Computed values

Q: What does r²SCAN+rVV10 give for the reaction Si-C + HCl → Si-Cl + H-C of one molecule with one Si-C bond in a-SiOCN containing 11 at.% H (Si40O40N18C10H14 cell) (at one 1.88 Å bond picked as typical, with the attacked Si bonded to 2 O, 1 N and 1 C, and the leaving C to 4 Si at angles of 105°, 111° and 122° to the bond, in the product) (remark: the glass is a bond-switching model)?
A: The d(Si–C) between the attacked and leaving atoms is 2.84 Å, the separation between the Si under attack and the incoming molecule's Cl is 2.06 Å, the distance between the attacking molecule's chlorine and the transferring hydrogen is 2.84 Å and the distance of the transferred hydrogen atom from the leaving carbon atom is 1.08 Å.

Q: What does r²SCAN+rVV10 give for the reaction Si-C + H2S → Si-SH + H-C of one molecule with one Si-C bond in hydrogenated amorphous silicon-carbon alloy (a-SiC:H) with 42 at.% H (model composition Si40C44H60) (at one 1.9 Å bond picked for a low transition state, with the attacked Si bonded to 4 C, and the leaving C to 4 Si at angles of 86°, 121° and 122° to the bond, in the product) (remark: the glass is a bond-switching model)?
A: The d(Si–C) between the attacked and leaving atoms is 2.60 Å, the separation between the Si under attack and the incoming molecule's S is 2.32 Å, the distance between the attacking molecule's sulfur and the transferring hydrogen is 2.10 Å and the distance of the transferred hydrogen atom from the leaving carbon atom is 1.09 Å.